Calculations on half-Heusler NiSbZn with DFT-r2SCAN yield a mean screening shift of Ni 2p3/2 of 0.06 eV. Calculations on NiAs-type NiSb with DFT-r2SCAN yield a mean screening shift of Ni 2p3/2 of -0.11 eV.